At the HSE level, Al3AuO6 [P-1] (at 4 GPa) shows a mean atomic volume of 9.8 Å^3/atom. At the HSE level, the manganese bismuth oxide MnBiO3 [Pm-3m] (remark: doubtful: it includes the strain energy of another functional's geometry) shows a heat of formation of -1.25 eV/atom. According to DFT-LDA, hexagonal InGaO3 [P63/mmc] has a calculated direct band gap of 1.754 eV. In the lab, InGaO3 (β-Ga2O3 type, C2/m) shows a band gap of 3.3 eV (approximate). According to r2SCAN+D3(BJ), C2H10N2OSe3W [P21/c] (using the C2H10N2OS3W cell parameters) (remark: doubtful: two programs disagree under rVV10) has a CBM effective mass of 3.05 m₀.